Calculated properties

compound  space group  functional  result
SrNb₂V₂O₁₁  R-3m, no. 166  r2SCAN with spin–orbit coupling  spin splitting of the valence band 0.00 meV; valence-band spin-splitting constant 0.00 eV Å; energy separation of the spin-split conduction bands 0.00 meV; SOC-induced spin-splitting parameter α (conduction band) 0.00 eV Å
Hg₂Ga₂I₇  P1, no. 1  r2SCAN+rVV10  Bader volume averaged over Hg sites 33.1 Å^3; Bader volume averaged over Ga sites 15.2 Å^3; Bader volume averaged over I sites 46.8 Å^3
CsV₃[BP₂O₈(OH)₂]₂·2H₂O  C2/m, no. 12  r2SCAN+U shifted to the HSE06 gap  long-wavelength limit of the optical refractive index n∞ 1.66; electronic dielectric constant 2.75; n at 589 nm 1.68; double refraction at long wavelengths 0.036; Δn at 589 nm 0.042; constringence 40
GeClF₃  P2₁, no. 4  HSE  theoretical band gap 6.28 eV